r2SCAN+rVV10 run on MgCl2(10-14), ligand transfer Cl* + Hacac → acac* + HCl, which hands acac to a top Mg atom (originally bonded to 5 Cl), 1.56 nm² cell (remark: not checked against measurements; includes a rearrangement after desorption) finished: desorption energy of the gaseous product = -0.31 eV
r2SCAN + transition-state theory with r2SCAN vibrations run on the Si vacancy on Si/Ti-terminated C49 TiSi2(001), ideal cut (remark: this method missed its lab check on pure metals' adatoms; this ideal face wouldn't be stable in equilibrium) finished: log10 of the defect's own diffusion coefficient in cm²/s at 300 °C (across [100]) = -19.9, log10 of the surface mass-transport diffusivity δD in cm³/s at 100 °C (across [100], stoichiometric crystal) = -50.5, log10 of the surface mass-transport diffusivity δD in cm³/s at 300 °C (across [100], stoichiometric crystal) = -36.0, log10 of the surface mass-transport diffusivity δD in cm³/s at 400 °C (across [100], stoichiometric crystal) = -32.0